Computed values

We ran DFT-r2SCAN on Fe61Zr15B24 metallic glass (at.%) (remark: a learned potential made the glass; this method failed its lab check) and found that its phonon contribution to the thermal conductivity at 300 K is 0.73 W/mK.
We ran DFT-r2SCAN on Co59Ga7B29C5 metallic glass (at.%) (remark: a learned potential made the glass; this method failed its lab check) and found that its phonon contribution to the thermal conductivity at 300 K is 0.82 W/mK.
When amorphous Co76Si13Sc11 is calculated with DFT-r2SCAN (remark: a learned potential made the glass; this method failed its lab check), the phonon contribution to the thermal conductivity at 300 K is 0.83 W/mK.
We ran DFT-r2SCAN on Co73Hf6Si5B16 metallic glass (at.%) (remark: a learned potential made the glass; this method failed its lab check) and found that its phonon contribution to the thermal conductivity at 300 K is 0.79 W/mK.
We ran DFT-r2SCAN on amorphous Fe81P19 (remark: a learned potential made the glass; this method failed its lab check) and found that its phonon contribution to the thermal conductivity at 300 K is 0.89 W/mK.
When Fe79Si10B11 metallic glass (at.%) is calculated with DFT-r2SCAN (remark: a learned potential made the glass; this method failed its lab check), the phonon contribution to the thermal conductivity at 300 K is 0.94 W/mK.
When Fe55Co20Ta5B20 metallic glass (at.%) is calculated with DFT-r2SCAN (remark: a learned potential made the glass; this method failed its lab check), the phonon contribution to the thermal conductivity at 300 K is 0.82 W/mK.
When Fe59W11Nb7P23 metallic glass (at.%) is calculated with DFT-r2SCAN (remark: a learned potential made the glass; this method failed its lab check), the phonon contribution to the thermal conductivity at 300 K is 0.62 W/mK.
When Fe71Ge6B23 metallic glass (at.%) is calculated with DFT-r2SCAN (remark: a learned potential made the glass; this method failed its lab check), the phonon contribution to the thermal conductivity at 300 K is 0.87 W/mK.
We ran DFT-r2SCAN on Fe57W13Co10B20 metallic glass (at.%) (remark: a learned potential made the glass; this method failed its lab check) and found that its phonon contribution to the thermal conductivity at 300 K is 0.71 W/mK.
When Fe38Co27Sc11B24 metallic glass (at.%) is calculated with DFT-r2SCAN (remark: a learned potential made the glass; this method failed its lab check), the phonon contribution to the thermal conductivity at 300 K is 0.81 W/mK.
We ran DFT-r2SCAN on Fe56Co24B20 metallic glass (at.%) (remark: a learned potential made the glass; this method failed its lab check) and found that its phonon contribution to the thermal conductivity at 300 K is 0.96 W/mK.
We ran DFT-r2SCAN on Co40Fe40B20 metallic glass (remark: a learned potential made the glass; this method failed its lab check) and found that its phonon contribution to the thermal conductivity at 300 K is 0.93 W/mK.